Computed values

KPuO(PO4) [C2/c]; DFT-r2SCAN; n-type DOS effective mass: 8.4 m_0; effective density of states for electrons at T = 300 K: 6.1e+20 per cm³; energy of the next same-spin conduction band above the lowest conduction band: 0.16 eV; absolute energy difference between the majority- and minority-spin conduction band edges: 1.38 eV; effective mass of a hole (m*_h): 6.3 m_0; hole density-of-states effective mass: 11 m_0
RbAgPu2S4 [Cmcm]; r2SCAN+rVV10; n-type DOS effective mass: 3.7 m_0; effective density of states for electrons at T = 300 K: 1.8e+20 per cm³; energy of the next same-spin conduction band above the lowest conduction band: 0.00 eV; absolute energy difference between the majority- and minority-spin conduction band edges: 0.95 eV; effective mass of a hole (m*_h): 0.64 m_0; hole density-of-states effective mass: 0.36 m_0
SrNiF4 [Cmc21]; r2SCAN+U; n-type DOS effective mass: 15 m_0; effective density of states for electrons at T = 300 K: 1.4e+21 per cm³; energy of the next same-spin conduction band above the lowest conduction band: 0.00 eV; effective mass of a hole (m*_h): 16 m_0; hole density-of-states effective mass: 16 m_0; 300 K effective density of valence-band states N_V: 1.6e+21 per cm³
Fe₃TiSb₂P₆O₂₄ [No. 1]; r2SCAN+U; n-type DOS effective mass: 24 m_0; effective density of states for electrons at T = 300 K: 2.9e+21 per cm³; energy of the next same-spin conduction band above the lowest conduction band: 0.01 eV; absolute energy difference between the majority- and minority-spin conduction band edges: 0.02 eV; hole density-of-states effective mass: 15 m_0; 300 K effective density of valence-band states N_V: 1.4e+21 per cm³
Sn₄Sr₄O₁₁ [No. 6]; DFT-r2SCAN; n-type DOS effective mass: 0.39 m_0; effective density of states for electrons at T = 300 K: 6.1e+18 per cm³; gap to the next-higher conduction band: 2.77 eV; effective mass of a hole (m*_h): 1.2 m_0; hole density-of-states effective mass: 1.4 m_0; 300 K effective density of valence-band states N_V: 4e+19 per cm³
Cs3TbF6 [Fm-3m]; DFT-r2SCAN; n-type DOS effective mass: 0.48 m_0; effective density of states for electrons at T = 300 K: 8.4e+18 per cm³; gap to the next-higher conduction band: 1.25 eV; effective mass of a hole (m*_h): 1.4 m_0; hole density-of-states effective mass: 20 m_0; 300 K effective density of valence-band states N_V: 2.3e+21 per cm³
C₁₃H₁₄O₃S [No. 2]; r2SCAN+rVV10; n-type DOS effective mass: 4.3 m_0; effective density of states for electrons at T = 300 K: 2.3e+20 per cm³; gap to the next-higher conduction band: 0.26 eV; effective mass of a hole (m*_h): 24 m_0; hole density-of-states effective mass: 15 m_0; 300 K effective density of valence-band states N_V: 1.4e+21 per cm³
UAgCsTe₃ [No. 63]; r2SCAN+rVV10; n-type DOS effective mass: 4.1 m_0; effective density of states for electrons at T = 300 K: 2.1e+20 per cm³; energy of the next same-spin conduction band above the lowest conduction band: 0.12 eV; effective mass of a hole (m*_h): 4.3 m_0; hole density-of-states effective mass: 7.0 m_0; 300 K effective density of valence-band states N_V: 4.6e+20 per cm³
C₁₈H₁₀Cl₄N₂ [No. 2]; r2SCAN+rVV10; n-type DOS effective mass: 5.3 m_0; effective density of states for electrons at T = 300 K: 3.1e+20 per cm³; gap to the next-higher conduction band: 0.00 eV; effective mass of a hole (m*_h): 13 m_0; hole density-of-states effective mass: 9.9 m_0; 300 K effective density of valence-band states N_V: 7.8e+20 per cm³
CoSr₂O₃Cl [No. 11]; r2SCAN+U; n-type DOS effective mass: 8.9 m_0; effective density of states for electrons at T = 300 K: 6.7e+20 per cm³; energy of the next same-spin conduction band above the lowest conduction band: 0.02 eV; effective mass of a hole (m*_h): 1.9 m_0; hole density-of-states effective mass: 4.4 m_0; 300 K effective density of valence-band states N_V: 2.3e+20 per cm³
CeCaTl₂Se₄ [No. 10]; r2SCAN+rVV10; n-type DOS effective mass: 19 m_0; effective density of states for electrons at T = 300 K: 2.2e+21 per cm³; gap to the next-higher conduction band: 0.01 eV; effective mass of a hole (m*_h): 0.68 m_0; hole density-of-states effective mass: 0.79 m_0; 300 K effective density of valence-band states N_V: 1.8e+19 per cm³
Mo₂TiBa₃O₉ [No. 5]; r2SCAN+U; n-type DOS effective mass: 8.0 m_0; effective density of states for electrons at T = 300 K: 5.7e+20 per cm³; energy of the next same-spin conduction band above the lowest conduction band: 0.00 eV; effective mass of a hole (m*_h): 2.1 m_0; hole density-of-states effective mass: 5.4 m_0; 300 K effective density of valence-band states N_V: 3.1e+20 per cm³